Simulation summary

r²SCAN run on CdHg3Te4 (Amm2), +3.6% shear strain between [001] and [100] finished: min. optical phonon freq. at Γ (imag. as negative) = 16.58 cm^-1
HSE06 run on AlZr3C (Pm-3m), on the lattice of Ti3AlC finished: min. optical phonon freq. at Γ (imag. as negative) = 209.4 cm^-1
GGA-PBEsol run on Nb2Hf (P-6m2) finished: min. optical phonon freq. at Γ (imag. as negative) = -93.07 cm^-1
GGA-PBEsol run on Pt2PdSrO6 (Cmmm), +1.5% biaxial strain in the (100) plane finished: min. optical phonon freq. at Γ (imag. as negative) = 106.5 cm^-1